First-principles data

- α-cristobalite SiO2(101) with 4.9 Si-CH3 per nm², band of the rock of CH3 bonded to Si (mixed with the motion of the slab's own bonds; 16 modes per cell), lateral cell size 1.6 nm²: r2SCAN+rVV10 (remark: such values missed their lab check in r2SCAN+rVV10; less sure, as it couples to atoms that were held) intensity-weighted centroid of the harmonic frequencies 801 cm⁻¹, harmonic wavenumber with deuterium substituted for hydrogen 708 cm⁻¹
- β-Si3N4(0001) with 6.0 NH2 and 6.0 NH per nm², band of the scissor of NH2 bonded to Hf and Si (mixed with the scissor of NH2 bonded to Hf; 4 modes per cell) at the reacting site after the step N-HfCl3* + NH3 → N-HfCl2(NH2)* + HCl (earlier: HfCl4 binds at N-H and loses Cl as HCl), 1.5 nm² cell: DFT (PBEsol) (remark: such values missed their lab check in r2SCAN+rVV10; the product may have lower forms) intensity-weighted centroid of the harmonic frequencies 1480 cm⁻¹
- clean Si(100)-p(2×2) with buckled dimers, band of the torsion of CH3 bonded to N (one mode per cell) at the reacting site after the step Hf(NEtMe)4 → Hf(NEtMe)3* + NEtMe*, lateral cell size 1.2 nm²: rev-vdW-DF2 (remark: the product may have lower forms) harmonic frequency ω 318 cm⁻¹
- hydroxylated monoclinic HfO2(-111), with 2.3 terminal OH and 2.3 bridging OH per nm², band of the rock of CH3 bonded to C (mixed with the C-C stretch of CH3 bonded to C; the lower in wavenumber of 2 such; one mode per cell) at the reacting site after the step OH* + EtSH → SEt* + H2O, 1.3 nm² cell: DFT (PBEsol) (remark: such values missed their lab check in r2SCAN+rVV10; the product may have lower forms) harmonic frequency ω 955 cm⁻¹
- Ge(001)-2×1 with all other surface sites capped by H, band of the antisymmetric deformation of GeH3 bonded to Ge (2 modes per cell) at the reacting site before the step GeH3* → GeH* + H2(g) (at the two atoms of one dimer (Ge-GeH3 and Ge-H)), lateral cell size 2.6 nm²: r2SCAN+rVV10 intensity-weighted centroid of the harmonic frequencies 877 cm⁻¹, harmonic wavenumber with deuterium substituted for hydrogen 623 cm⁻¹
- AlN(10-10) slab with a single H adsorbed on every top-layer N and a single NH2 on every top-layer Al, band of the symmetric C-H stretch of CH3 bonded to N (one mode per cell) at the reacting site after the step N-H* + Hf(NEtMe)4 → N-Hf(NEtMe)3* + HNEtMe, lateral cell size 0.9 nm²: DFT (PBEsol) (remark: the product may have lower forms) harmonic frequency ω 2835 cm⁻¹
- 4H-SiC [P63mc], Mg on Si's site next to Mg on Si's site, 4H polytype, charge -1, C1 but nearly Cs symmetry, local vibrational mode: the highest of 3, mostly of atoms other than the defect's Mg, in a phonon gap: HSE06 at r2SCAN's lattice (remark: its lab check passed, but had no case like this; the ground state's spin is unsure) harmonic frequency ω 723 cm⁻¹
- wurtzite zinc oxide [No. 186], pair made of hydrogen at an interstitial site and magnesium on the zinc site (H_i–Mg_Zn), charge +1, Cs symmetry, local vibrational mode: the 3rd highest of 7 found about its light atoms, a bend or wag of H across its bond to O: RPBE at r2SCAN's lattice harmonic frequency ω 613 cm⁻¹
- alpha-alumina [No. 167], carbon on the oxygen site (CO), charge -1, C2 symmetry, local vibrational mode: the 2nd highest of 2: HSE06 at r2SCAN's lattice (remark: its lab check passed, but had no case like this; may lie within the host's longitudinal optical band) harmonic frequency ω 885 cm⁻¹
- clean Si0.75Ge0.25(001)-2×1, band of the Si-H stretch of SiH bonded to Ge and two Si (one mode per cell) at the reacting site after the step GeH4(g) → GeH3* + H* (at the two atoms of one dimer (bare Si and bare Si)), lateral cell size 2.4 nm²: rev-vdW-DF2 (remark: the product may have lower forms) harmonic frequency ω 2075 cm⁻¹